Simulation summary

We ran r2SCAN on YPt3P in P4mm, tetragonal and found that its calculated bandgap energy is 0.00 eV.
We ran HSE06 on SbB3O6 in C2, monoclinic and found that its calculated bandgap energy is 5.41 eV.
We ran r2SCAN+rVV10 on GaPSeS3 in P2_1/c, monoclinic and found that its calculated bandgap energy is 2.17 eV.
When cesium trichlorostannate (CsSnCl3) in P6_3/mmc, hexagonal is calculated with HSE06, the calculated bandgap energy is 3.05 eV. Measurements on CsSnCl3 (phase not stated) find a band gap of 2.8 eV.
We ran r2SCAN+U on wolframite-type FeVO4 in P2/c and found that its calculated bandgap energy is 1.85 eV. Experimentally, FeVO4 (P-1) has an optical gap of 2.1 eV.
We ran HSE06 on silicon(IV) sulfide (SiS2) in P4_2/nmc, tetragonal and found that its calculated bandgap energy is 2.57 eV.
When Cd2AsCl2 in C2/m, monoclinic is calculated with HSE06, the calculated bandgap energy is 2.42 eV.
When Na2TiWO6 in R3, rhombohedral is calculated with HSE06, the calculated bandgap energy is 3.80 eV.
We ran HSE06 on NH3F in R-3m, rhombohedral and found that its calculated bandgap energy is 8.31 eV.
We ran HSE06+D3 on SbPoI in R3m, rhombohedral and found that its calculated bandgap energy is 0.45 eV.
When Ca3Cu2S2F4 in R-3m is calculated with HSE06, the calculated bandgap energy is 3.04 eV.
We ran r2SCANh on NbMoO5(OH) in P1 and found that its calculated bandgap energy is 3.31 eV.